{"formula": "the reaction RuCp2* → Ru(Cp)* + (Cp)* on Ru(10-15) precovered with 8.9 CO per nm²", "case": "1.69 nm² cell", "xc": "rev-vdW-DF2", "remark": "this method missed its lab check on clean surfaces' barriers; an adsorbate's ring lies on the surface, and has nearly left its metal; the saddle has no imaginary mode on a rigid slab", "activation energy from the adsorbed reactant [eV]": 1.10}
{"formula": "reaction P(CH3)3* → P(CH3)2* + CH3* on Al/Cu-terminated η2-CuAl(001) (axes b < c < a)", "xc": "r²SCAN+rVV10//rev-vdW-DF2", "remark": "the same calculation in rev-vdW-DF2 missed its lab check", "activation energy from the adsorbed reactant [eV]": 1.98, "Ea,app (from the gas-phase reactant) [eV]": 0.46}
{"formula": "splitting of Mo(CH2CHCH2)3(CH2CHCH)* into Mo(CH2CHCH2)3* and CH2CHCH* on the (110) face of molybdenum with preadsorbed oxygen at 9.1 × 10¹⁴ cm⁻²", "case": "1.75 nm² cell", "xc": "RPBE//rev-vdW-DF2", "activation energy from the adsorbed reactant [eV]": 0.54, "Ea,rev (from separately adsorbed products) [eV]": 1.23}
{"formula": "the reaction Ru(cyclo[C(CH2CH2)CHCHCHCH])(EtCp)* → Ru(EtCp)* + cyclo[C(CH2CH2)CHCHCHCH]* on Al/Ru-terminated RuAl(110)", "xc": "rev-vdW-DF2", "remark": "this method missed its lab check; an adsorbate's ring lies on the surface, and has nearly left its metal", "activation energy from the adsorbed reactant [eV]": 0.61}
{"formula": "reaction Pt(CH3)2(CO)2* → Pt(CH3)(CO)2* + CH3* on Si-terminated PtSi(011) (axes b < a < c) precovered with 5.7 I per nm²", "case": "1.58 nm² cell", "xc": "r²SCAN+rVV10//rev-vdW-DF2", "remark": "the same calculation in rev-vdW-DF2 missed its lab check on clean surfaces' barriers; the surface itself rearranges; the layer rearranges into a higher form than its reference, and a lower one may exist", "activation energy from the adsorbed reactant [eV]": 1.80, "Ea,app (from the gas-phase reactant) [eV]": 1.27}
{"formula": "reaction Ir(cod)(Cp)* → Ir(cod)* + (Cp)* on Ir(211)", "case": "cod: 1,5-cyclooctadiene", "xc": "rev-vdW-DF2", "remark": "this method missed its lab check; an adsorbate's ring lies on the surface, and has nearly left its metal; the path may rise further; only an estimate, as no saddle converged", "activation energy from the adsorbed reactant [eV]": 1.35}
{"formula": "loss of N(CH3)2 from cyclopentadienyl Al(N(CH3)2)2(Cp)* to give Al(N(CH3)2)(Cp)* and N(CH3)2* on the Al termination of Ni2Al3(10-11)", "xc": "rev-vdW-DF2", "remark": "this method missed its lab check; an adsorbate's ring lies on the surface, and has nearly left its metal", "activation energy from the adsorbed reactant [eV]": 0.96}
{"formula": "the reaction HCN* → CN* + H* on Si-terminated HfSi(210) (axes b < c < a)", "xc": "RPBE//rev-vdW-DF2", "activation energy from the adsorbed reactant [eV]": 0.73, "Ea,app (from the gas-phase reactant) [eV]": -0.23}
{"formula": "SiH2Cl2* → SiH2Cl* + Cl* on Br-precovered, Si-terminated NbSi2(10-12) (6.5 Br/nm²)", "case": "1.53 nm² cell", "xc": "rev-vdW-DF2", "remark": "this method missed its lab check on clean surfaces' barriers; the surface itself rearranges; an adsorbed state may be short-lived; the layer rearranges into a higher form than its reference, and a lower one may exist; only an estimate, as no saddle converged", "activation energy from the adsorbed reactant [eV]": 1.15}
{"formula": "reaction Al(CH3)2(Cp)* → Al(CH3)2* + (Cp)* on Al-terminated D023-ZrAl3(110)", "xc": "r²SCAN+rVV10//rev-vdW-DF2", "remark": "the same calculation in rev-vdW-DF2 missed its lab check; the barrier may be far too high, as the path may not begin at the reactant's lowest pose", "activation energy from the adsorbed reactant [eV]": 0.48, "Ea,app (from the gas-phase reactant) [eV]": -1.11}
{"formula": "AlH(CH3)2* → AlH(CH3)* + CH3* on the (110) face of NiAl, Al/Ni-terminated, with 7.5 Cl nm⁻² preadsorbed", "case": "0.94 nm² cell", "xc": "RPBE//rev-vdW-DF2", "remark": "the layer rearranges into a higher form than its reference, and a lower one may exist", "activation energy from the adsorbed reactant [eV]": 0.38}
{"formula": "Ni(CH2CHCH2)2* → Ni(CH2CHCH2)* + CH2CHCH2* on the (111) face of NiSi, Ni/Si-terminated, with 2.6 H nm⁻² preadsorbed", "case": "1.16 nm² cell", "xc": "rev-vdW-DF2", "remark": "this method missed its lab check on clean surfaces' barriers; the layer rearranges into a higher form than its reference, and a lower one may exist", "activation energy from the adsorbed reactant [eV]": 0.43, "Ea,app (from the gas-phase reactant) [eV]": -1.88, "ΔETS relative to the clean surface (gas-phase reference for both) [eV]": 0.72}
{"formula": "surface reaction Si2Cl6(a) → 2 SiCl3(a) on Si-terminated TaSi2 (10-12) precovered with 11.8 Si per square nanometre", "case": "1.53 nm² cell", "xc": "rev-vdW-DF2", "remark": "this method missed its lab check on clean surfaces' barriers", "activation energy from the adsorbed reactant [eV]": 1.46, "Ea,app (from the gas-phase reactant) [eV]": 0.78, "ΔETS relative to the clean surface (gas-phase reference for both) [eV]": 0.70}
{"formula": "Co(CO)3(NO)_ad → Co(CO)2(NO)_ad + CO_ad on I-precovered CoSi2(111) (Si-term., 5.4 I_ad/nm²)", "case": "1.12 nm² cell", "xc": "rev-vdW-DF2", "remark": "this method missed its lab check on clean surfaces' barriers; DFT didn't follow the whole path", "activation energy from the adsorbed reactant [eV]": 0.72, "Ea,app (from the gas-phase reactant) [eV]": 0.42}
{"formula": "reaction Cu(P(CH3)3)(acac)* → Cu(CH3C(O)CHC(CH2)O)(P(CH3)3)* + H* on Al-terminated θ-CuAl2(001) precovered with 15.9 Al per nm²", "case": "1.83 nm² cell, acac: acetylacetonate", "xc": "r²SCAN+rVV10//rev-vdW-DF2", "remark": "the same calculation in rev-vdW-DF2 missed its lab check on clean surfaces' barriers; an adsorbed state may be short-lived; the surface itself rearranges", "activation energy from the adsorbed reactant [eV]": 1.27}
{"formula": "the reaction cyclo[C(CH3)(O)CHCCHCH]* → cyclo[C(CH3)(O)CHCCCH]* + H* on Rh(100)", "xc": "rev-vdW-DF2", "remark": "this method missed its lab check", "activation energy from the adsorbed reactant [eV]": 0.59}
{"formula": "the reaction Mo(NH)I* → Mo(HI)N* on Mo/N-terminated β-Mo2N(001)", "xc": "RPBE//rev-vdW-DF2", "remark": "the program warned about an electronic state; a lower path, on which other bonds change too, may exist", "activation energy from the adsorbed reactant [eV]": 2.98}
{"formula": "the reaction IrCl(CO)3* → Ir(CO)3* + Cl* on Si-terminated IrSi(011) (axes b < a < c) precovered with 10.2 H per nm²", "case": "1.57 nm² cell", "xc": "optB88-vdW//rev-vdW-DF2", "remark": "the same calculation in rev-vdW-DF2 missed its lab check on clean surfaces' barriers; the layer rearranges into a higher form than its reference, and a lower one may exist", "activation energy from the adsorbed reactant [eV]": 0.60, "ΔETS relative to the clean surface (gas-phase reference for both) [eV]": 1.14}
{"formula": "reaction SiH3CH3* → CH3* + SiH3* on Si-terminated tetragonal MoSi2(112) precovered with 6.5 CH3 per nm²", "case": "1.24 nm² cell", "xc": "RPBE//rev-vdW-DF2", "remark": "the surface itself rearranges; the layer rearranges into a lower form than its reference; the layer has a lower arrangement that the search missed; the barrier may be far too high, as the path may not begin at the reactant's lowest pose; counts from the reactant's rearranged layer; the top may be too high, as its layer is in a higher form than the reactant's; may include a further rebuilding of the surface; the reactant is unbound in this method, so this means little", "activation energy from the adsorbed reactant [eV]": 3.99}
{"formula": "SiHF* → SiF* + H* on Si-terminated ZrSi2(021) (c < a < b)", "xc": "rev-vdW-DF2", "remark": "this method missed its lab check; the barrier may be too low, as DFT didn't follow the whole path", "activation energy from the adsorbed reactant [eV]": 0.14}
{"formula": "dissociation of adsorbed SiFN(CH3)2 into adsorbed SiN(CH3)2 and F on the Si/Ti-terminated Ti5Si3(0001) surface", "xc": "RPBE//rev-vdW-DF2", "remark": "the program warned about an electronic state; the barrier may be too low, as DFT didn't follow the whole path", "activation energy from the adsorbed reactant [eV]": 0.31}
{"formula": "reaction SiH2Cl2* → SiH2Cl* + Cl* on Si-terminated Mo3Si(110) precovered with 3.0 CO per nm²", "case": "1.35 nm² cell", "xc": "RPBE//rev-vdW-DF2", "remark": "an adsorbed state may be short-lived; it may split as it lands", "activation energy from the adsorbed reactant [eV]": 0.38}
{"formula": "HCl(ads) → Cl(ads) + H(ads) on NiSi2(111) (Si termination) with 10.4 Si nm⁻² preadsorbed", "case": "1.15 nm² cell", "xc": "rev-vdW-DF2", "remark": "this method missed its lab check on clean surfaces' barriers", "activation energy from the adsorbed reactant [eV]": 0.08, "Ea,rev (from separately adsorbed products) [eV]": 1.69, "Ea,app (from the gas-phase reactant) [eV]": -0.33, "ΔETS relative to the clean surface (gas-phase reference for both) [eV]": -0.38}
{"formula": "the reaction Hf(NH3)Cp2Cl2* → Hf(NH2)Cp2Cl2* + H* on Hf/N-terminated HfN(100)", "xc": "r²SCAN+rVV10//rev-vdW-DF2", "remark": "the same calculation in rev-vdW-DF2 missed its lab check; the barrier may be far too high, as the path may not begin at the reactant's lowest pose; only an estimate, as no saddle converged", "activation energy from the adsorbed reactant [eV]": 0.52}
{"formula": "the reaction Pt(C2H4)F5* → PtF5* + C2H4* on Pt(111)", "xc": "optB88-vdW//rev-vdW-DF2", "remark": "the same calculation in rev-vdW-DF2 missed its lab check", "activation energy from the adsorbed reactant [eV]": 1.34}